clean silicon (100) with p(2×2) buckled dimers versus amorphous Al2O3 with OH groups at a density of 7.2 nm⁻², initial uptake of (tert-butyl)phosphine with no inhibitor, at 10 Pa precursor | transition-state theory on optB88-vdW//r²SCAN+rVV10 (no better than guessing on published processes) (remark: r2SCAN+rVV10 missed its lab check on sticking probabilities; first steps on ideal surfaces, not a film's selectivity; one patch of a glass that a learned potential made; the limits are for a further step that takes 1 s or no time; the slab has a lower form; this approach missed its lab check on selectivity; uptake on Al2O3 may be too low; uptake on bare Si may be too low) | lower limit of the log10 uptake rate ratio (bare Si/Al2O3) at 400 °C 7.8 | lower limit of the log10 uptake rate ratio (bare Si/Al2O3) at 500 °C 5.9 | lower limit of the log10 uptake rate ratio (bare Si/Al2O3) at 600 °C 5.2 | upper limit of the log10 uptake rate ratio, bare Si vs. Al2O3, at 400 °C 16.5 | upper limit of the log10 uptake rate ratio, bare Si vs. Al2O3, at 500 °C 15.0 | upper limit of the log10 uptake rate ratio, bare Si vs. Al2O3, at 600 °C 13.9